DFT results

Al diffusion along the Cu(111)/N-terminated TiN(111) coincidence interface, 4:3 heterointerface supercell, azimuthal angle 30°, misfit strain of -2.4% and -2.4% accommodated in TiN by RPBE (remark: the same calculation in r2SCAN missed its lab check; an idealized interface) -> substitutional Al energy relative to the most stable Al site there 0.00 eV, relative energy of the substitutional Al–vacancy pair on Cu sites, referenced to the most stable Al state there 0.05 eV